Computed values

With RPBE ΔSCF on r²SCAN+rVV10 geometries, we obtain for a surface Ti atom (bonded to 3 N, and to O of the adsorbate; 0.7 Å above the adsorbate-free surface's top heavy atom) beside intact adsorbed OH on NH-terminated TiN(111) (1 ML of NH on the sites of the next N layer) (at a coverage of 1.08/nm²) (remark: its lab check passed, but had no case like this; an idealized termination; its calibration, in a metal, may not carry over; a bond of the surface opens) a core-level Ti 2p3/2 binding energy (from the Fermi level, calibrated to one measured line) of 455.67 eV.